r²SCAN predicts that Li2BiSbO6 (P4/m, No. 83) has an atomic volume of 11.9 Å³ per atom.
GFN1-xTB (tight binding) predicts that GaAl2P2As (Imm2) has an atomic volume of 21.8 Å³ per atom.